crystal	case	functional	remark	energy of the heaped or upright form less the flat-lying form [eV]
6-atom gold nucleus on α-cristobalite SiO2(101) bearing 4.9 single (non-geminal) silanols per nm²	unreacted on the surface	r2SCAN+rVV10	this method missed its lab check; the flat form isn't level	-0.50
a 6-atom Ru cluster on bare TiN(111), ending in Ti	unreacted with the surface	GGA-PBEsol	the same calculation in r2SCAN+rVV10 missed its lab check; a much lower form may have been missed; a larger cell may hold a lower, longer shape; the slab's magnetism may be an artefact; the heaped form may be barely stable, or a saddle	5.09